First-principles data

* monoclinic Ge5SnN8 (Pm, #6), -1% (100) biaxial strain: PET-OMat-S (machine-learned potential) volume 13.2 A^3/atom
* MoV3O8 (C2/m), +0.75% biaxial strain in the (001) plane: r2SCAN net magnetic moment μ 0.42 μ_B/atom
* monoclinic RbNaH2O2 (Pm, #6): GW (G0W0 from PBE) calculated electronic band gap 5.25 eV
* trigonal AgInS2 (silver indium sulfide) (P3m1, #156), at the lattice parameters of AgInSe2: PBE+D3(BJ) (remark: doubtful) mean magnitude of the group velocity on the Fermi surface 2.237 10⁵ m/s
* tetragonal LiLaMo2O8 (lithium lanthanum molybdenum oxide) (I-4, #82), at 4 GPa: PBE volume 13.0 A^3/atom
* trigonal Zn2PCl (P3m1, #156), +1.5% (0001) biaxial strain: PBE+D3(BJ) lattice parameter a 4.010 Å, lattice parameter c 6.455 Å, ρ_calc 3.643 g/cm³, average nearest-neighbor distance 2.349 Å, smallest first-neighbour distance of phosphorus 2.252 Å, maximum first-shell bond length around phosphorus 2.322 Å
* V2W3N5 (P-6m2), +2.4% uniaxial strain along [0001]: PBE lattice parameter a 2.816 Å, lattice parameter c 14.35 Å, ρ_calc 12.19 g/cm³, average nearest-neighbor distance 2.151 Å, smallest first-neighbour distance of vanadium 2.103 Å, maximum first-shell bond length around vanadium 2.127 Å
* orthorhombic HfSnO4 (hafnium tin oxide) (Cmmm, #65), uniaxial [010] strain of -1%: PET-MAD-S 1.6 (machine-learned potential) lowest ω_opt(Γ) (< 0 if imaginary) 116.0 cm⁻¹
* rhombohedral Al4HfZrC5 (aluminum hafnium zirconium carbide) (R3m, #160), -3% biaxial strain in (0001), no Poisson relaxation: PBEsol average nearest-neighbor distance 2.036 Å, smallest first-neighbour distance of hafnium 2.277 Å, maximum first-shell bond length around hafnium 2.309 Å
* cubic intermetallic TiTaMo2 (Fm-3m, #225): PBE (remark: without LO-TO splitting) ω_max(Γ) 257 cm⁻¹
* tetragonal AgLiBeS2 (silver lithium beryllium sulfide) (I-4m2, #119): PET-OMat-S (machine-learned potential) volume 15.8 A^3/atom
* rhombohedral Li2TaNbO6 (lithium tantalum niobium oxide) (R3, #146): SCAN calculated lowest direct bandgap 4.536 eV
* orthorhombic TaSi (tantalum silicide) (Cmmm, #65): LDA volume 15.2 A^3/atom
* Ge4S3Se5 (C2): PBE0@PBE calculated electronic band gap 3.48 eV
* ferroelectric LiNbO3 (R3c, #161): PBE lattice parameter a 5.186 Å, lattice parameter c 14.00 Å, ρ_calc 4.517 g/cm³, average nearest-neighbor distance 1.924 Å, smallest first-neighbour distance of oxygen 1.885 Å, maximum first-shell bond length around oxygen 2.264 Å [measured: a = 5.147, c = 13.856 Å (trigonal R3c, 298 K), density = 4.628 g/cm³ (ilmenite, single crystal)]
* rhombohedral Na2TaNbO6 (sodium tantalum niobium oxide) (R3, #146): AM05 me* 0.61 m_0